formula  symmetry  case  theory  remark  result  experimental value
GaLuO₃  Pm-3m  -  HSE06  -  average volume per atom 10.8 Å³/atom  -
C₂H₆Cl₅TaTe  Cmc2₁  at 2 GPa  rVV10  doubtful  electron effective mass 3.24 m₀  -
Ga₃SnY₄  Pmm2  -  PET-OMat-S (machine-learned potential)  -  formation energy per atom -0.70 eV atom⁻¹  -
MoW2Al6  C222  -  EAM (force field)  -  lowest zone-center optical phonon frequency (negative if imaginary) -106.3 cm^-1  -
NiOZr₃  Cmcm  -  PBEsol+DMFT  -  largest persistent d-electron local moment in the paramagnet 0.040 μ_B; largest instantaneous d-shell magnetic moment 1.059 μ_B; quasiparticle mass enhancement 1.057  -
Mo₄NbW₂  I4mm  -  r2SCAN  -  average volume per atom 16.1 Å³/atom  -
CNNbTa  C2/m  -  MACE-MPA-0 (machine-learned potential)  -  formation energy per atom -0.81 eV atom⁻¹  -
RuSi2  Pnnm  on the lattice of CoSi2  N12  doubtful: it relaxed to a cell whose proportions differ from the given one's by over 8%  DOS within ~0.4 eV of E_F 0.253 states/eV per atom  -
Ag₂SnTl₃Zr₂  Fmmm  -  r2SCAN  -  crystal density 10.82 g/cm³; average nearest-neighbor distance ⟨d_NN⟩ 3.073 Å; lattice constant a 8.434 Å; cell length b 8.944 Å; cell parameter along the c axis 9.191 Å; mean Tl-site bond distance (CN = 12) 3.133 Å  -
BaMnO₆Os  P312  -4.5% biaxial strain in the (0001) plane  HSE06  doubtful  net spin moment 0.11 μB/atom  -
Ca₂CdGe₃Pt₄  P-4m2  -  HSE06  without LO-TO splitting  top zone-centre optical mode 249 cm^-1  -
Cl₃CuLi₂  I4/mmm  -  TASK  -  electron effective mass 0.46 m₀  -
In4GeSb2Te  I-42m  -  HSE06  -  calculated direct band gap 0.304 eV  -
Ga₅H₉  I4mm  at 0.5 GPa  r2SCAN+D3(BJ)  -  median energy of optical transitions 5.477 eV  -
CoCuO₄  I4₁md  at 12 GPa  MACE-MPA-0 (machine-learned potential)  -  average volume per atom 9.0 Å³/atom  -
HSScSe  Cmc2₁  +3% biaxial strain in the (010) plane  HSEsol  -  calculated band gap E_g 1.99 eV  -
CdSnSTe  Cm  -  PBEsol  -  minimum distance from S to its nearest neighbors 2.689 Å; longest S–neighbour distance in the first coordination sphere 3.034 Å  -
beta-cristobalite O₂Si  I-42d  +6.75% shear strain between [100] and [001]  LDA  -  electron effective mass 0.82 m₀  O2Si (amorphous): electron mass = 0.5 m_e (film, tunnelling effective mass, thermally grown thin oxide, Fowler-Nordheim tunnelling)
Hf₅Se₃Zr  R3  -  HISS  -  average volume per atom 21.0 Å³/atom  -
Hg5S3Se2  Cm  +2.4% uniaxial strain along [010], other dimensions held  PET-OMAD-S (machine-learned potential)  -  strain energy 3.790 meV/atom; uniaxial stress (+ tensile, − compressive) 1.879 GPa  -
MoTlOF2  P4/mmm  -  PBEsol  -  calculated band gap E_g 0.00 eV  -
Hf3ZrSe8  Pmmm  -  PBEsol  doubtful: it relaxed to a cell whose proportions differ from the given one's by over 8%  DOS within ~0.4 eV of E_F 0.442 states/eV per atom  -
Cd₃S₃TeZn  P3m1  +2% uniaxial strain along [11-20], other dimensions held  CAM-B3LYP  -  calculated direct band gap 3.091 eV  -
Bi₂CaMgRb₂  P-4m2  -  r2SCAN  -  formation energy per atom -0.75 eV atom⁻¹  -
AsO₈Sc₂V  I-4  +1% uniaxial strain along [001]  TASK  doubtful: the differences between the cells may be largely numerical noise or rounding  electron effective mass 3.37 m₀  -
Ta4Au  Fmmm  -  MACE-MPA-0 (machine-learned potential)  -  lowest zone-center optical phonon frequency (negative if imaginary) 41.39 cm^-1  -
Rb₂Se₅  C2/m  -  PBEsol  -  transverse acoustic velocity v_T in polycrystalline form 1.527 km/s; Debye temperature (elastic) 162.9 K  -
Al₅Rh₂Ti  Cm  -  HSE06  -  average volume per atom 14.8 Å³/atom  -
Al₄Ba₂CuPt  Amm2  -  HSEsol  -  calculated band gap E_g 0.00 eV  -
HfAu4  I4/mmm  on the lattice of NbAu4  HSE06  -  DOS within ~0.2 eV of E_F 0.448 states/eV per atom  -
AuPt₃Sn₈  R-3  -  r2SCAN  -  crystal density 10.02 g/cm³; average nearest-neighbor distance ⟨d_NN⟩ 2.696 Å; lattice constant a 9.337 Å; cell parameter along the c axis 11.41 Å; mean Sn-site bond distance (CN = 4) 2.784 Å  -
S₇Y₂Zr₂  C2/m  -  HSE06  -  average volume per atom 28.5 Å³/atom  -